Calculated properties

r2SCAN meta-GGA gives orthorhombic Ru₂Ba₅O₁₀ [C222₁] (temp. 300 K) a median mean free path of heat carriers of 12 nm, a median speed of heat-carrying phonons of 2.1 km s⁻¹ and a median τph (heat carriers) of 5.3 ps.
r2SCAN meta-GGA predicts that orthorhombic perovskite GaYO₃ (temp. 300 K) has a phonon thermal conductivity (κph) of 7.2 W/mK, a monoisotopic lattice thermal conductivity of 7.3 W/mK, a lattice thermal conductivity at a grain size of 100 nm of 4.9 W/mK, a lattice thermal diffusivity αL of 2.4 mm²/s, an isochoric volumetric heat capacity of 2.95 MJ/(m³ K) and an anharmonic phonon line width in % of frequency (heat-capacity-weighted average) of 2.3.